nickel dioxide [R-3m], under biaxial strain of +1.2% in the (0001) plane by PBE+D3(BJ) -> volume 11 A^3/atom
ordered Sr0.5Ca0.5RuO3 [Imm2] by DFT-PBE -> average DOS within approximately ±0.2 eV of the Fermi level 0.625 states/eV per atom, spin polarization around the Fermi energy -9.77 %, largest local magnetic moment (spin contribution) 1.018 μ_B
Pd3Cd4 [C2/m] by PET-OMat-S (machine-learned potential) -> volume 21 A^3/atom
zincblende cadmium selenide [F-43m] by DFT-PBE -> calculated lowest direct band-gap energy E_dir 0.501 eV; vs lab value: band gap 1.7 eV (sphalerite, 300 K, direct)
niobium(V) oxide [Pmmn], ε_[001] = +2%, uniaxial by DFT-PBEsol (remark: without LO-TO splitting) -> top zone-centre optical mode 962 cm^-1; vs lab value: unstrained Nb2O5 (H, P2/m): highest zone-centre phonon 995 cm⁻¹ (298 K)
WSnS4 [Imma] by MACE-MPA-0 (machine-learned potential) (remark: without LO-TO splitting) -> top zone-centre optical mode 311 cm^-1
HfZrO4 [P21/c], +2.25% shear strain between [001] and [010] by DFT-PBE (remark: doubtful) -> effective mass of electrons 0.78 m₀
RuCo4Si10 [R-3m], -3% uniaxial strain along [0001] by PET-OMat-S (machine-learned potential) -> strain energy 6.980 meV atom⁻¹, applied uniaxial stress (σ > 0 for tension) -5.530 GPa